compound; space group; case; method; remark; total magnetic moment per atom [μB/atom]
Ge2MnSe4; No. 12; spins up-up-down; r2SCAN+rVV10; -; 0.2
Co4Si; No. 87; spins ferromagnetic; HSE06; -; 1.4
MgVO3; No. 148; spins ferromagnetic; LDA; -; 0.2
FeNi5; No. 47; +1.12% shear strain between [001] and [010]; LDA; -; 0.9
YFeIn5; No. 123; -; GGA-PBEsol; -; 0.0
Cr2BiTe6; No. 162; spins alternating (0001) planes; r²SCAN; -; 0.0
Co4V2Si3Ge; Amm2; -; r2SCAN+rVV10; -; 0.5
Co5Al4Si; No. 123; -; r²SCAN; -; 0.2
Ta2VO6; P42/mnm; +2% biaxial strain in the (100) plane; LDA+U; not the ground state; 0.3
C14H10Br4FeS9; P-1; -; rVV10; -; 0.1
MnCo2Al2Ga2; F222; -; LDA; -; 0.2
CaCoSb2; P4/nmm; at 8 GPa; OFR2; -; 0.1